{"formula": "CaPtGe", "sg": "P2_13, no. 198", "xc": "r2SCAN", "density [g/cc]": 7.60, "decomposition energy (negative if stable) [meV atom⁻¹]": 37, "cohesive energy per atom [eV atom⁻¹]": 4.82, "N(EF) [per eV per atom]": 0.19}
{"formula": "silver orthophosphate (Ag3PO4)", "sg": "P-4b2, no. 117", "xc": "r2SCAN", "density [g/cc]": 6.33, "cohesive energy per atom [eV atom⁻¹]": 4.13, "experimental value": "Ag3PO4 (P-43n): density 6.37 g/cm³"}